## a-Si3N4 surface bearing 4.3 NH2 groups and 4.3 NH groups per nm², reaction N-H* + Ru(dmpd)2 → N-Ru(dmpd)* + Hdmpd (Ru(dmpd)2 = bis(2,4-dimethylpentadienyl)ruthenium) at a full inhibitor layer of acetylacetone (enol) (bound by Hacac + NH2* → C5H7O2* + NH3; 3.4 per nm²), less one molecule per cell,, supercell area 1.16 nm², p_gas = 10 Pa
transition-state theory on optB88-vdW//r²SCAN+rVV10 results
remark: not checked against measurements; a higher saddle may lie on the way; its edge-sharing tetrahedra may be unusually reactive; one patch of a glass that a learned potential made; the slab has a lower form; with estimated vibrations
log10 of the net turnover frequency in s⁻¹ at 150 °C, neglecting competing reactions: -20.8
log10 of the net turnover frequency in s⁻¹ at 250 °C, neglecting competing reactions: -17.1
log10 of the net turnover frequency in s⁻¹ at 350 °C, neglecting competing reactions: -14.5

## bare Si(100) p(2×2) surface with tilted dimers, C atom (bonded to O and S, and to Si of the surface) of intact adsorbed COS, adsorbed at an areal density of 0.85/nm²
r²SCAN ΔSCF on r²SCAN+rVV10 geometries results
remark: not checked against measurements; partly dissociated, with a bond stretched by over 18%
initial-state part of the C 1s shift (relative to C bonded to O and S in gaseous COS): -0.91 eV

## gas-phase ligand exchange SiH3N(CH3)2 + Al(CH3)3 → SiH3CH3 + Al(N(CH3)2)(CH3)2
r²SCAN-D4//ωB97X-D3(BJ) results
remark: not checked against measurements
enthalpy change of the reaction at 298 K: -52.4 kJ mol⁻¹

## MeNH2 adsorbed on bare C54-TiSi2(001), not dissociated, surface concentration 0.64E14 cm-2
r²SCAN+rVV10 results
remark: not checked against measurements; the thin slab distorts; the surface is metastable, as it has a lower form
adsorption energy (negative if bound): -1.51 eV